First-principles data

Calculations on an In atom (bonded to 5 O; to 6 O without the defect; 3.43 Å from the defect) (the higher in shift of 2 such) at interstitial H (charge -1; as a hydroxyl; nearest metals Zn at 2.4 Å, Zn at 2.4 Å, Zn at 2.4 Å, Zn at 2.9 Å and Zn at 3.0 Å) in InGaZnO4 (amorphous) with r2SCAN (remark: not checked against measurements; a learned potential made the glass; metals trap two of the electrons, and in HSE06 such forms are almost never as stable as charge +1; includes a lasting rearrangement of the glass; without the cell's charged background, about 0.2 eV higher per unit of positive charge; with the core hole its sign may differ) yield an In 1s XPS binding energy shift (initial-state approximation) referenced to the mean of all In sites in the defect-free film of 0.13 eV and an initial-state In 1s core-level binding energy shift relative to the same atom in the defect-free structure of 0.22 eV.